Computed values

4H-SiC in No. 186, phosphorus-phosphorus pair (PSi–PC), 4H polytype, charge +1, spin 1/2, on the hexagonal site of C and the quasi-cubic site of Si, about Cs symmetry, nucleus: C with 4 Si at 1.88 to 1.89 Å, 4.49 Å from the atom with the most spin, mean of 2 alike by HSE (remark: this charge is never the stable one) -> smallest-magnitude principal component of the carbon-13 HFC tensor 17.3 MHz, A(¹³C) principal value (second largest in magnitude) 17.4 MHz, largest-magnitude principal component of the carbon-13 HFC tensor 19.6 MHz, core spin-polarisation contribution to the ¹³C Fermi contact term -0.25 MHz
diamond (C), substitutional gold (AuC), charge -2, spin 1/2, about Cs symmetry, nucleus: C with 4 C at 1.52 to 1.55 Å, 5.36 Å from the atom with the most spin by HSE -> smallest-magnitude principal component of the carbon-13 HFC tensor 17.1 MHz, A(¹³C) principal value (second largest in magnitude) 17.3 MHz, largest-magnitude principal component of the carbon-13 HFC tensor 21.6 MHz, core spin-polarisation contribution to the ¹³C Fermi contact term -1.10 MHz